DFT results

At the PBEsol level, a cadmium-on-titanium substitution (CdTi) in Ti2MgO4 (I4_1/amd) (1/8 substitution) shows a density of states within about 0.4 eV of the Fermi level of 0.486 states/eV per atom, a spin polarisation near the Fermi level of 5.11 %, a net spin moment of the cell of 0.757 μB and a largest spin moment on one atom of 0.139 μB.
According to r2SCAN, Ba2YS3 (C2/m) has a density of states within about 0.4 eV of the Fermi level of 0.315 states/eV per atom.